Calculated properties

* MnFe2Si3 (Cmmm), at the lattice parameters of MnFe2Ge3: r2SCAN longitudinal speed of sound in a polycrystal 6.070 km/s, transverse speed of sound in a polycrystal 3.855 km/s, elastic Debye temperature 514.1 K
* Cu6SnTeS8 (F-43m): MACE-MPA-0 (machine-learned potential) longitudinal speed of sound in a polycrystal 3.544 km/s, transverse speed of sound in a polycrystal 1.868 km/s, elastic Debye temperature 227.3 K
* CrCo3 (Pmmn), at the lattice parameters of CrRu3: PBEsol (remark: doubtful) longitudinal speed of sound in a polycrystal 4.154 km/s, transverse speed of sound in a polycrystal 3.043 km/s, elastic Debye temperature 417.0 K
* PdAu5Ni4 (Cmmm): r2SCAN longitudinal speed of sound in a polycrystal 3.726 km/s, transverse speed of sound in a polycrystal 1.440 km/s, elastic Debye temperature 199.3 K
* B5P2AsSb2 (Imm2): r2SCAN longitudinal speed of sound in a polycrystal 7.708 km/s, transverse speed of sound in a polycrystal 4.954 km/s, elastic Debye temperature 664.6 K
* Mg6WO8 (Fm-3m): MACE-MPA-0 (machine-learned potential) longitudinal speed of sound in a polycrystal 6.950 km/s, transverse speed of sound in a polycrystal 3.977 km/s, elastic Debye temperature 597.0 K
* Ga4As3Bi (P-43m): r2SCAN longitudinal speed of sound in a polycrystal 4.291 km/s, transverse speed of sound in a polycrystal 2.487 km/s, elastic Debye temperature 281.5 K
* BaSrHgPb (F-43m): BEEF-vdW longitudinal speed of sound in a polycrystal 2.593 km/s, transverse speed of sound in a polycrystal 1.567 km/s, elastic Debye temperature 154.1 K